Within r2SCAN+U+rVV10, averaged at 300 K, cubic perovskite TlMnCl3 (Pm-3m) is found to have a mean hole mass of 2.79 mₑ.